orthorhombic Ta₂TiC₃ in Immm, No. 71, (010)-oriented surface, 8.9 Å film by WC -> near-Fermi-level density of states (DOS, window half-width ≈ 0.2 eV) 0.261 states/eV per atom
W3Mo in Cmmm, (010) surface, 6.7 Å film by WC (remark: doubtful) -> near-Fermi-level density of states (DOS, window half-width ≈ 0.2 eV) 0.877 states/eV per atom